Calculated properties

PBEsol on r2SCAN+rVV10 geometries gives the 180° domain wall on (010) in polar orthorhombic (Pca21) Hf0.375Zr0.625O2 (with the tetragonal pattern reversed and the polar layers in register, which is locally Pbca, one random arrangement of 168 sites) (remark: not checked against measurements) a domain wall formation energy (DWE) of -23 mJ/m².

r2SCAN+rVV10 gives the (010) 180° DW in polar Pca21-phase Hf0.833Y0.083Nb0.083O2 (continuous tetragonal order, polar layers lined up across the wall, single disorder realization, 216 sites) (remark: not checked against measurements; a lower form on the path isn't counted) a domain wall formation energy (DWE) of 366 mJ/m² and a mean barrier to shift the flat wall by one step, oxygen-stays-in-tetrahedron path of 92 mJ/m².